DFT results

We ran transition-state theory on rev-vdW-DF2//r2SCAN+rVV10 on the reaction O-SbCl2* + Te(SiMe3)2 → O-SbCl(Te(SiMe3))* + SiMe3Cl (ligand swap with a co-reactant; following O-H* + SbCl3 → O-SbCl2* + HCl; the grafted Sb is bonded to one O of the surface) on α-cristobalite SiO$_{2}$(101) surface with a single-silanol density of 4.9 nm⁻² (cell cross-section 1.63 nm² parallel to the surface) (remark: not checked against measurements) and found that its log10 k (s⁻¹) for barrier crossing from the adsorbed state, 100 °C is 0.4, its log10 k (s⁻¹) for barrier crossing from the adsorbed state, 200 °C is 2.8, its log10 k (s⁻¹) for barrier crossing from the adsorbed state, 300 °C is 4.3 and its log10 k (s⁻¹) for barrier crossing from the adsorbed state, 400 °C is 5.4.
When the etch step (*Ge)GeF3 → *GeF + GeF2(g) (GeF2 leaving; once the site has reacted with 2 HF) on slab of Ge(111) whose top-layer atoms are each capped with one H (computational cell spanning 1.25 nm² in the surface plane) is calculated with transition-state theory on HSE06-D3(BJ)//r2SCAN+rVV10 with a ωB97M-V cluster correction (remark: r2SCAN+rVV10 missed its lab check on barriers), the base-10 logarithm of the rate constant k (s⁻¹) for crossing the activation barrier at 25 °C is -5.0, the base-10 logarithm of the rate constant k (s⁻¹) for crossing the activation barrier at 250 °C is 3.1 and the base-10 logarithm of the rate constant k (s⁻¹) for crossing the activation barrier at 600 °C is 7.4.